Within rev-vdW-DF2, the reaction MoCp2* → Mo(Cp)* + (Cp)* on Mo(110) is found to have a Mo-C distance in the transition state (breaking bond) of 3.42 Å, a magnitude of the transition state's imaginary frequency (rigid slab) of 43 cm-1, a net Bader charge on the adsorbate in the transition state of -0.91 e and a zero-point correction to the forward barrier of 0.07 eV.